Within PET-OMat-S (machine-learned potential), Al4 Cu1 Ni1 Ru1 W1 in Fmm2, orthorhombic (remark: doubtful: the cell and its end members may not have kept one structure) is found to have a ΔH_mix relative to Ru2NiCuAl4 (Pmmm) and W2NiCuAl4 (Pmmm) of 32.57 meV per atom.